{"compound": "orthorhombic indium orthotantalate", "space_group": "Cmmm, #65", "method": "DFT (PBEsol)", "hole eff. mass (directional harmonic avg.) [m₀]": 1.912}
{"compound": "trigonal AuSbSn2", "space_group": "P-3m1, #164", "method": "DFT (PBEsol)", "electronic DOS in a window of about ±0.2 eV centered on the Fermi energy [states/eV per atom]": 0.458}